Formula, Space group, Case, Method, Remark, Result
adsorbed CH₂N on Al-terminated θ-CuAl₂(001), -, -, rev-vdW-DF2, -, "net QTAIM charge on the adsorbate -2.07 e; work-function difference between the surface with and without the adsorbate, one adsorbate per 1.46 nm² 0.06 eV; upper end of the adsorbate's harmonic vibrational spectrum 2961 cm⁻¹"
V_O defect in the TiN(001)–m-HfO₂(010)–TiN(001) sandwich, -, "4-fold Hf-coordinated site in m-HfO₂, 6.9 Å from the electrode's outermost plane at interface 1, 9.4×10¹³ cm⁻²", DFT-HSE06, one site in one model, charge state adopted at the electrode's Fermi energy 0.00 e; number of electrons transferred from the defect to the electrode (Bader) 0.00; closest Hf-Hf approach across the vacancy 3.29 angstrom
self-trapped hole center in the peroxide configuration (q = +2) in a low-density (5.53 g/cm³) a-InGaZnO₄ model, -, "within a few Å of an O site at the valence band maximum, originally coordinated to one Ga (1.95 Å) and three Zn (1.97, 2.04, 2.08 Å)", DFT-HSE06, "a learned potential made the glass; not checked against measurements, and a related check on crystals missed; one site in one model", (2+/0) level's depth below the conduction band minimum 1.55 eV; (2+/0) level relative to the valence band maximum 0.84 eV
aqueous protolysis reaction [Ru(NH₂OH)(H₂O)₅]³⁺ ⇄ [Ru(NH₂OH)(OH)(H₂O)₄]²⁺ + H⁺, -, "ligand, in any protonation state: hydroxylamine", PBE0-D3(BJ)/SMD//B3LYP-D4 with no outer waters and a literature proton hydration energy, the same calculation in ωB97M-V/SMD missed its lab check; the method's mean absolute error on like measurements is 4.1 log units, acid ionization constant (pK_a) at 25 °C -4.4
4H-SiC, P6₃mc, "chromium-on-silicon substitution, 4H polytype, charge 0, spin 1, on the quasi-cubic site of Si, about C3v symmetry, nucleus: C with 3 Si at 1.87 to 1.88 Å and 1 Cr at 1.94 Å, 1.94 Å from the atom with the most spin, mean of 3 alike", PBEsol on HSE06 geometries, -, ¹³C Fermi contact term a -14.9 MHz; axial component b of the carbon-13 hyperfine tensor (A∥ = a + 2b) -0.47 MHz; Voronoi spin population of the atom -0.025 electrons
Ag, Fm3̄m, "isolated [100] nanowire with a diameter of 0.46 nm, made, periodic cell containing 4 atoms", PBEsol + non-self-consistent spin-orbit coupling on rescaled r2SCAN geometries, -, density of states at the Fermi level 0.604 states/(eV atom)
an O vacancy near the interface of amorphous SiO2 on amorphous InGaZnO4, -, "3.2 Å into the amorphous SiO2 from interface 1, at a site bonded to 2 Si", HISS, one site in one model; includes a wider rearrangement of the stack; not converged with the cell's size; the same calculation in HSE06 missed its lab check, U_eff = E(q+1) + E(q−1) − 2E(q) at q = +1 -4.01 eV
"Mg and Hf co-doped wurtzite AlN (12.5% and 12.5% of cation sites, respectively)", -, "fully relaxed Al₃₆Mg₆Hf₆N₄₈ supercell, one special quasi-random structure", r2SCAN+rVV10, -, unit-cell volume per cation site 22.28 Å³; c/a ratio 1.558; average internal parameter u 0.3898
interstitial N₂ in amorphous Ga-Zn-O (Ga:Zn = 2:1), -, "site beside a cavity, molecular N₂ when q = 0, no metal–N bond at either end, n-type limit with E_F at the CBM, vs. N₂ gas", DD-PBE0, a learned potential made the glass; not checked against measurements; without dispersion; one site in one model, "defect formation energy, q = 0 0.31 eV"
adsorbate-free Ru(0001), -, "C atom (bonded to H and 2 C, and to 2 Ru of the surface) of intact adsorbed (benzene)(1,3-cyclohexadiene)ruthenium, adsorbate coverage of 0.99 per nm²", r2SCAN ΔSCF on r2SCAN+rVV10 geometries, "its lab check passed, but had no case like this; partly dissociated, with a bond stretched by over 18%; at best metastable, as a reacted form is lower", "E_B(C 1s) (E_F = 0, calibrated to one experimental line) 284.66 eV"
amorphous indium gallium zinc oxide with an atomic ratio of In:Ga:Zn = 5:1:3, -, "H atom (of a hydroxyl; nearest O at 0.992 and 1.65 Å; its O has In at 2.13 Å (which has 6 O), In at 2.15 Å (4 O), In at 2.31 Å (5 O)) at interstitial H (charge -1; as a hydroxyl; nearest metals Ga at 2.4 Å, In at 2.4 Å, In at 2.7 Å, Ga at 2.9 Å and In at 2.9 Å)", DFT-r2SCAN, "such values missed their lab check, which had only other elements; a learned potential made the glass; the structure isn't a minimum in HSE06; metals trap two of the electrons, and in HSE06 such forms are almost never as stable as charge +1; includes a lasting rearrangement of the glass", quadrupolar coupling C_Q(²H) 0.208 MHz; asymmetry parameter of the nuclear quadrupole interaction 0.10
"Cu₂O(100) with bridging OH at an areal density of 5.6/nm², standing in for copper's native oxide", -, "reaction Zr(NMe2)4 → Zr(NMe2)3* + NMe2* (with further changes of bonds; Zr(NMe2)4 = tetrakis(dimethylamido)zirconium), 1.43 nm² periodic slab model", optB88-vdW//r2SCAN+rVV10, not checked against measurements; other bonds change too, reaction energy to the adsorbed products relative to the separated reactants (annealed surface) -1.94 eV
gaseous Zn(iPr-amd)(C2H5), -, "iPr-amd: N,N'-diisopropylacetamidinate", PBE0-D3(BJ), -, "d(Zn-C), central atom to ligand 1.945 angstrom; shortest Zn–N(ligand) distance from the central Zn 2.012 angstrom; longest Zn–N coordination bond length at the Zn centre 2.045 angstrom; IAO atomic charge at the Zn centre 1.27 e; q_Bader of the central Zn 0.99 e"
the gas-phase dissociative electron attachment e⁻ + tBuOH → OtBu⁻ + H, -, parent molecule: tert-butanol, ωB97M-V//ωB97X-D3(BJ), not checked against measurements, thermochemical onset at 0 K 2.67 eV
the 180° domain wall on (110) in polar orthorhombic (Pca21) HfO2, -, with the tetragonal pattern kept and the polar layers in register, DFT-PBEsol, not checked against measurements, "σ_DW 363.9 mJ/m²; DW motion barrier for a uniform one-step displacement of the whole wall, O confined to its cation tetrahedron 78.3 mJ/m²; polarization change across the domain wall, O staying in its cation tetrahedron 108.7 μC/cm2"
amorphous HfAl2O5, -, "reaction Al-O + H2O → Al-OH + H-O of one molecule with one Al-O bond, at one 1.77 Å bond picked as typical, with the attacked Al bonded to 4 O, and the leaving O to 2 Al and 1 Hf at angles of 113° and 142° to the bond", transition-state theory on r2SCAN+rVV10, "not checked against measurements; a learned potential made the glass; other bonds change too; the search is unsure in glasses with a metal; rough, as the saddle's unstable mode wasn't resolved; the attacked bond doesn't fully break; a higher saddle may lie on the way; no tunnelling or back reaction", "log₁₀ k_eff (effective rate per bond in s⁻¹, equilibrium with 1 bar gas, 400 °C) -4.6; log₁₀ k_eff (effective rate per bond in s⁻¹, equilibrium with 1 bar gas, 900 °C) -0.6"
neutral Cl atom interacting with a neutral Cu atom in vacuum, -, "lowest state identified, atoms colliding head-on, vs. initial relative kinetic energy", scalar-relativistic Hartree-Fock, not checked against measurements, distance of closest approach at 1 eV 1.636 angstrom; distance of closest approach at 3 eV 1.552 angstrom; distance of closest approach at 10 eV 1.382 angstrom; distance of closest approach at 30 eV 1.163 angstrom; distance of closest approach at 100 eV 0.898 angstrom; distance of closest approach at 300 eV 0.692 angstrom
a shorted capacitor of wurtzite Al0.67Sc0.33N (0001) between Mo(110) electrodes, -, "6 cation planes thick, ordered alloy with zigzag chains of the rarer cation, bcc Mo strained to fit the film, abrupt single-domain model", RPBE on r2SCAN+rVV10 geometries, the same calculation in r2SCAN+rVV10 missed its lab check; the film is so thin that its interfaces distort its middle; includes any change in the interface's bonding, change in the interfacial barrier E_C − E_F on ferroelectric switching (P away from minus toward the electrode) -0.48 eV
amorphous TiO₂ with 4.1 OH/nm², -, "reaction Mo(MeCp)(CO)2(NO) → Mo(MeCp)(CO)(NO)* + CO (Mo(MeCp)(CO)2(NO) = dicarbonyl(methylcyclopentadienyl)(nitrosyl)molybdenum), A = 1.46 nm², P = 10 Pa", transition-state theory on rev-vdW-DF2//r2SCAN+rVV10, this method missed its lab check on sticking probabilities; one patch of a glass that a learned potential made; with estimated vibrations, "log10 of the first-order rate constant for reaction of the adsorbed species, in s⁻¹, at 250 °C -1.3"
"vacancy-compensated Y-doped Pca2₁ ZrO₂, Y on 6.25% of cation sites and vacancies on 1.56% of O sites", -, "single-domain (111) epitaxial film at -3% in-plane biaxial strain, single Zr₃₀Y₂O₆₃ SQS, 1 ∥ long axis, 3 ∥ polarization defined relative to the fluorite phase", DFT-PBEsol, not checked against measurements, "piezoelectric modulus d33,f of a laterally clamped film along the surface normal -6.51 pm/V"
Pt₅AgSi (platinum silver silicide), P4/mmm, -, r2SCAN + Boltzmann transport, this method missed its lab check, "ρ_a(373 K), phonon-limited 16.0 uOhm cm; phonon-limited electrical resistivity along c at 373 K 19.1 uOhm cm; ρ_ph,avg at 373 K (average over directions) 16.9 uOhm cm"
the aqueous cleavage of the Si-H bond of Si(AsH2)(SiH3)(OH)-H (a cluster model of silicon with arsenic) by OH⁻, -, "3 further explicit waters, etchant at 1 mol/L, associative path", PBE0-D3(BJ)/SMD//B3LYP-D4, this method missed its lab check; the change with temperature is unreliable, log10 of the reaction rate per bond in 1/s from the Eyring equation at 80 °C with 1 M etchant 3.6
amorphous Ta₂O₅ with 4.7 OH/nm², -, "reaction O-Hf(NEtMe)3* + H2O → O-Hf(NEtMe)2(OH)* + HNEtMe (co-reactant's ligand exchange; following O-H* + Hf(NEtMe)4 → O-Hf(NEtMe)3* + HNEtMe; the grafted Hf is bonded to one O and one OH of the surface), 1.27 nm² simulation cell", r2SCAN+rVV10, this method missed its lab check on barriers; a barrierless path may exist; a higher saddle may lie on the way; one patch of a glass that a learned potential made, activation energy from the adsorbed state 0.68 eV; transition-state energy relative to the separated reactants -0.20 eV; reverse reaction barrier relative to the adsorbed product state 0.96 eV; overall energy barrier including desorption (largest rise from any state to a later one) 0.98 eV
third transition state in the aqueous cleavage of the Si-O bond of Si(OH)3-OSiF3 (a cluster model of SiO2) by water, -, "3 further explicit waters, in pure water, associative path; at this point: Si-O breaks", B3LYP-D4/C-PCM, -, length of the Si–O bond to the leaving group 2.267 angstrom; magnitude of the imaginary frequency ν‡ 174 cm⁻¹